First-principles data

With r²SCAN, we obtain for Au on Si's site next to interstitial Cr in diamond cubic Si (space group Fd-3m) (net spin 3 μB at charge 0 and 4 μB at charge -1) (remark: one charge would lose its carrier to a band; the carrier changes its orbital on the way; from an extrapolated curve; such barriers missed their lab check, and real ones can be far lower) a classical barrier for hole capture at charge state -1 (configuration-coordinate diagram) of 1.40 eV.

Calculations on Mg impurity in hexagonal pentatitanium trisilicide (Ti5Si3) (space group P6_3/mcm) (rich limits set by the pure elements or spontaneous vacancies, ignoring other compounds) with RPBE on r2SCAN geometries (remark: not checked against measurements) yield an equilibrium activation energy for diffusion by the interstitial mechanism, relative to its most stable site (Ti-rich limit) of 2.39 eV and an equilibrium activation energy for diffusion by the interstitial mechanism, relative to its most stable site (Si-rich limit) of 3.59 eV.

Calculations on α-PbO2-type TiO2 with 4 V for Ti and 1 Ti vacancy in 12 formula units (lowest arrangement found, stress-free, space group P1) with r2SCAN+rVV10 (remark: not checked against measurements; the α-PbO2-type cell's phonons weren't tested) yield a mean bond distance around Ti of 1.935 Å, an effective number of nearest neighbors around Ti of 5.5, a mean bond distance around V of 1.767 Å and an effective number of nearest neighbors around V of 4.1.

With r2SCAN+rVV10, we obtain for HfO2:La (Pca2₁, 6.25% cation-site substitution, 1.56% of O sites vacant for charge balance) ((111) film at +3% biaxial strain, one quasi-random Hf30La2O63 cell) (remark: not checked against measurements) a mean strain-clamped static permittivity, electronic plus ionic of 29.2, a κ along the surface normal of the film (static, fixed strain) of 26.7, a direction-averaged optical permittivity of 4.67, an ε_11^S (static, a = long axis) of 21.8, a constant-strain static dielectric constant, b-axis component of 29.1 and an ε_c at fixed strain (static, polar axis) of 36.6.